DFT results

According to r2SCAN with HSE06 band edges, a Re dopant on a Si site in zinc-blende GeSi (F-43m) (remark: unreliable, as a larger cell changes the relaxation energy greatly) has a mean phonon energy ħω for electron capture at q = 0 of 31 meV.
At the r2SCAN with HSE06 band edges level, a K dopant on a Ga site in gallium(III) arsenide (remark: unreliable, as a larger cell changes the relaxation energy greatly) shows an average vibrational quantum for hole capture by a center of charge -2 of 14 meV.
According to HSE06, Se on a lattice site in silicon (remark: unreliable, as a larger cell changes the relaxation energy greatly) has a mean phonon energy ħω for electron capture at q = +2 of 42 meV.